Computed values

CH2OH* on PF3-precovered Ru(0001), 2.9 PF3 nm⁻², 1.02 nm² cell; optB88-vdW//rev-vdW-DF2 (remark: the same calculation in rev-vdW-DF2 missed its lab check on clean surfaces); energy of formation from CH4(g), H2O(g) and H2(g): 0.72 eV; ΔΔE_ads vs. clean surface (positive = weaker binding): -0.11 eV
interstitial F in amorphous In-Ga-Zn oxide (In:Ga:Zn = 1:1:2), at a site where it rests at charge -1 as a fluoride ion, with F bonded to In at 2.14 Å, In at 2.22 Å, In at 2.36 Å, Zn at 2.42 Å, Fermi level at the conduction band minimum, against ½F2; HISS (remark: a learned potential made the glass; not checked against measurements; one site in one model); formation energy in charge state -1: -3.35 eV
Cl_i in a-In-Ga-Zn-O (In:Ga:Zn = 1:3:6), at a site where it rests at charge -1 as a chloride ion, with Cl bonded to In at 2.55 Å, Zn at 2.58 Å, Zn at 2.64 Å, Fermi level at the conduction band minimum, against ½Cl2; HISS (remark: a learned potential made the glass; not checked against measurements; one site in one model); formation energy in charge state -1: -2.03 eV
cyclo[CCH2CHCHCHCH2CH2CH] adsorbed on Al/Cu-terminated θ-CuAl2(101); optB88-vdW//rev-vdW-DF2 (remark: the same calculation in rev-vdW-DF2 missed its lab check); formation energy referenced to gas-phase CH4 and H2: 7.86 eV
interstitial oxygen near the interface between amorphous HfO2 and the underlying amorphous InGaZn4O7, 0.5 Å into the amorphous InGaZn4O7 from interface 1, bonded to 1 Ga + 1 In + 2 Zn at charge 0, bonded to 1 Ga + 1 In + 2 Zn at charge -2, Fermi level at the VBM of amorphous InGaZn4O7, against O2 molecules; HSE06 (remark: one site in one model; includes a wider rearrangement of the stack; the defect moves or rebonds away from this site; not checked against measurements); defect formation energy in charge state 0: 0.48 eV; defect formation energy in charge state -1: 2.68 eV; defect formation energy in charge state -2: 4.32 eV
SiH3SiH2 adsorbed on Si-terminated NiSi2(111) precovered with 15.6 Ni per nm², 1.15 nm² cell; r2SCAN+rVV10//rev-vdW-DF2 (remark: the same calculation in rev-vdW-DF2 missed its lab check on clean surfaces); formation energy referenced to gas-phase SiH4 and H2: -2.88 eV; ΔΔE_ads vs. clean surface (positive = weaker binding): -2.08 eV
Al(acac)(CH3)* on Al-terminated Ni2Al3(10-11), acac: acetylacetonate; optB88-vdW//rev-vdW-DF2 (remark: the same calculation in rev-vdW-DF2 missed its lab check); formation energy (reference phases: Al(s), CH4(g), H2O(g), H2(g)): 1.34 eV
CH2CHCHC adsorbed on the Ir (100) facet; optB88-vdW//rev-vdW-DF2 (remark: the same calculation in rev-vdW-DF2 missed its lab check); formation energy referenced to gas-phase CH4 and H2: 3.07 eV
ZrI2 on aluminum-terminated D0₂₃-structured ZrAl3(110); r2SCAN+rVV10//rev-vdW-DF2 (remark: the same calculation in rev-vdW-DF2 missed its lab check); formation energy relative to Zr(s), HI(g) and H2(g): -4.47 eV
O* on Mo(321) with 7.2 pre-adsorbed Cl* per nm², 1.11 nm² cell; r2SCAN+rVV10//rev-vdW-DF2 (remark: the same calculation in rev-vdW-DF2 missed its lab check on clean surfaces); formation energy referenced to gas-phase H2O and H2: -1.44 eV; ΔΔE_ads vs. clean surface (positive = weaker binding): 0.50 eV
CHCCCHCHCC adsorbed on the Rh (100) facet; RPBE//rev-vdW-DF2 (remark: the same calculation in rev-vdW-DF2 missed its lab check); formation energy referenced to gas-phase CH4 and H2: 9.50 eV
Ga vacancy near the interface of SiO2 on polar GaN, 6.0 Å into the GaN from interface 1, the Ga face, (0001), of GaN against SiO2, at a site bonded to 4 N, Fermi level at the VBM of GaN, against α-Ga; r2SCAN (remark: one site in one model; the defect moves or rebonds away from this site; not converged with the cell's size; an unsure charge correction; not checked against measurements); defect formation energy in charge state +4: 6.64 eV; defect formation energy in charge state +3: 6.33 eV
interstitial oxygen near the interface between amorphous HfO2 and the underlying amorphous In3GaZn2O8, 0.3 Å into the amorphous In3GaZn2O8 from interface 2, bonded to 1 Hf + 1 In + 1 O at charge 0, bonded to 2 Hf + 1 In at charge -2, Fermi level at the VBM of amorphous In3GaZn2O8, against O2 molecules; HSE06 (remark: one site in one model; not converged with the cell's size; its depth differs with its charge; not checked against measurements); defect formation energy in charge state -1: 3.68 eV
Al(N(CH3)2)(acac) adsorbed on Al-terminated NiAl(100), acac: acetylacetonate; RPBE//rev-vdW-DF2 (remark: the same calculation in rev-vdW-DF2 missed its lab check); formation energy (reference states: Al(s), CH4(g), H2O(g), NH3(g), H2(g)): 5.40 eV
V_O near the GeO2/Ge(001) interface, 1.9 Å into the amorphous GeO2 from interface 1, at a site bonded to 2 Ge, Fermi level at the VBM of Ge, against O2 molecules; HSE06 (remark: one site in one model; not checked against measurements); defect formation energy in charge state 0: 2.78 eV
Hf on Ga's site near the interface of amorphous Al2O3 on amorphous InGaZnO4, 0.4 Å into the amorphous InGaZnO4 from interface 2, at a site bonded to 5 O, Fermi level at the VBM of amorphous InGaZnO4, against hcp Hf and α-Ga; HSE06 (remark: one site in one model; a hybrid's energy for a metal is a doubtful reference; not checked against measurements); defect formation energy in charge state +1: -7.47 eV